Computed values

Crystal & Space group & Method & Hole Fröhlich polaron binding energy [meV] & Fröhlich binding energy for electrons [meV] \\
\hline
dolomite calcium magnesium carbonate & - & r2SCAN meta-GGA & 722 & 326 \\
zinc-blende ZnS & F-43m & r2SCAN meta-GGA & 45 & 23 \\
PrCl₂F & P6₃/mmc & r2SCAN meta-GGA & 157 & 149 \\
Ca4Al6O13 & I-43m & r2SCAN meta-GGA & 917 & 151 \\
InAl$_7$N$_8$ & Cm & r2SCAN meta-GGA & 213 & 70 \\
Ca2GeO4 & Pnma & r2SCAN meta-GGA & 458 & 135 \\
HgCd3Se4 & P-43m & r2SCAN meta-GGA & 21 & 7 \\
barium titanium oxide (BaTiO$_3$) & Amm2 & r2SCAN meta-GGA & 255 & 176 \\